First-principles data

SnPbTe$_{2}$ [P4/mmm] by rVV10+SOC → ΔE$_{mix}$ vs. Fm$\bar{3}$m PbTe and Fm$\bar{3}$m SnTe 0.850 meV per atom
SnPb3Te4 [Pm-3m] by r2SCAN+rVV10 (remark: doubtful: it includes the strain energy of another functional's geometry) → ΔE$_{mix}$ vs. Fm$\bar{3}$m PbTe and Fm$\bar{3}$m SnTe 5.503 meV per atom